Task: estimate the r2SCAN+rVV10 result for the gadolinium protactinium telluride GdPaTe4 (Imm2, #44).
Answer: electrons per atom (filled shells, Gd 5d) 2.1, electrons per atom (filled shells, Gd 4f) 7.1, band centre from the Fermi level (filled shells, Gd 4f) -6.04 eV, electrons per atom (filled shells, Pa 6d) 2.8, electrons per atom (filled shells, Pa 5f) 1.8 and band centre from the Fermi level (filled shells, Pa 5f) -1.34 eV

Task: estimate the r2SCAN+U result for the potassium plutonium bromide KPuBr5 (C2/c, #15).
Answer: nearest neighbours (Pu–Br) 2.70 Å and nearest neighbours (K–Br) 3.32 Å